DFT results

The point defect Zn_Al (8-fold site) in tetragonal Al4ScY3 (P4/mmm) (1 in 16) was studied in PBEsol, where its density of states within about 0.4 eV of the Fermi energy equals 0.481 states/eV per atom.
monoclinic ordered Ag3Si0.5Ge0.5Te4 (Pm) was studied in HSE06, where its density of states within about 0.4 eV of the Fermi energy equals 0.400 states/eV per atom.
Within r2SCAN+rVV10, the neutral point defect F_i in cubic copper cobaltite (CuCo2O4) (Fd-3m) (28-atom cell) is found to have a density of states within about 0.4 eV of the Fermi energy of 0.543 states/eV per atom, a degree of spin polarisation around E_F of -39.90 %, a total magnetic moment per cell of 2.971 μ_B and a maximum spin magnetic moment on a single atom of 0.432 μ_B.
Ca substituting for Ta (site 2 of 2) in 6R-TaS2 (R3m) (1 in 8) was studied in r2SCAN+rVV10, where its density of states within about 0.4 eV of the Fermi energy equals 0.371 states/eV per atom.
The point defect Te_S (site 3 of 4) in monoclinic In5S7 (C2/m) (1 in 21) was studied in HSE06, where its density of states within about 0.4 eV of the Fermi energy equals 0.099 states/eV per atom.
Within BEEF-vdW, tetragonal CuIn (P4/mmm) is found to have a density of states within about 0.4 eV of the Fermi energy of 0.359 states/eV per atom.
Within PBEsol, LaAu2ZnGa (I-4m2) is found to have a density of states within about 0.4 eV of the Fermi energy of 0.592 states/eV per atom.
Within r²SCAN, monoclinic Co2Ni3Pt (C2/m) is found to have a density of states within about 0.4 eV of the Fermi energy of 0.991 states/eV per atom, a degree of spin polarisation around E_F of -70.35 % and a maximum spin magnetic moment on a single atom of 2.002 μ_B.
Within r²SCAN, orthorhombic Nb2ReS8Ta (Imm2) is found to have a density of states within about 0.4 eV of the Fermi energy of 0.379 states/eV per atom.
The point defect Fe_Co (6-fold site) in hexagonal Co2In4Sc3 (P-6) (1 in 6) was studied in r²SCAN, where its density of states within about 0.4 eV of the Fermi energy equals 0.564 states/eV per atom, its degree of spin polarisation around E_F equals -27.27 %, its total magnetic moment per cell equals 4.179 μ_B and its maximum spin magnetic moment on a single atom equals 2.670 μ_B.
Within PBEsol, a neutral Ti interstitial in Mg7TiH16 (Fm-3m) (24-atom cell) is found to have a density of states within about 0.4 eV of the Fermi energy of 0.152 states/eV per atom, a total magnetic moment per cell of 0.000 μ_B and a maximum spin magnetic moment on a single atom of 0.000 μ_B.
Within rev-vdW-DF2, Pt5Se8Te2 (P3m1) is found to have a density of states within about 0.4 eV of the Fermi energy of 0.320 states/eV per atom.